First-principles data

- Ge2TeS2 [No. 9]: r2SCAN+rVV10 elastic constant C11 16.0 GPa, elastic constant C12 12.4 GPa, elastic constant C13 8.3 GPa, elastic constant C22 16.9 GPa, elastic constant C23 2.0 GPa, elastic constant C33 9.9 GPa
- K2Cu2PdBr6 [No. 12]: r2SCAN+rVV10 shifted to the HSE06 gap calculated absorption onset relative to the band gap 0.18 eV, E_onset (direct absorption, α = 10/μm) 2.06 eV, ideal solar cell efficiency for a 0.5 μm thick absorber with direct absorption only 22.9 %
- Zr3GaO [No. 63]: DFT-r2SCAN shortest Zr–O bond length 2.26 Å, shortest Zr–Ga bond length 2.77 Å
- ZrTe2Br5 [C2/m]: r2SCAN+rVV10 conduction-band effective mass 1.20 mₑ
- ZrTiRh2Sb2 [No. 6]: DFT-r2SCAN valence-band separation E_v1 − E_v2 0.00 eV
- Y4RhTe2Se [No. 10]: r2SCAN+rVV10 Im ε_inter at ħω = 3 eV 9.1, Im ε_inter at ħω = 5 eV 11
- K3Sc2NpTe6 [No. 12]: r2SCAN+rVV10 shifted to the HSE06 gap calculated absorption onset relative to the band gap 0.24 eV, E_onset (direct absorption, α = 10/μm) 2.15 eV, direct absorption coefficient at 589 nm 8.1 per μm, ideal solar cell efficiency for a 0.5 μm thick absorber with direct absorption only 24.3 %
- Sb3AsS6 [No. 26]: r2SCAN+rVV10 shear modulus μ 16.5 GPa, Young's modulus E 41.4 GPa, transverse contraction ratio 0.25, mass density 4.38 g/cm³, K 24.1 GPa, universal elastic anisotropy (A_U) 1.9
- CsAuF6 [No. 148]: r2SCAN shifted to the HSE06 gap n_⊥c (λ = 589 nm) 1.69, index of refraction for c-polarized light (589 nm) 1.70
- Hf5Ga2Bi [No. 140]: DFT-r2SCAN real dielectric function ε_1(633 nm) 4.5, ε_2 at 633 nm 16
- La2Au3Ge5 [No. 72]: DFT-r2SCAN plasma frequency 4.24 eV, rms electron group velocity at E_F 7.16 ×10⁵ m/s, resistivity–mean free path product (ρλ) 20.9 ×10⁻¹⁶ Ω m², ħω_p,min 2.80 eV, maximum plasma frequency 5.14 eV, best-axis ρλ 14.0 ×10⁻¹⁶ Ω m²
- RaCeN2 [No. 194]: DFT-r2SCAN valence-band separation E_v1 − E_v2 0.34 eV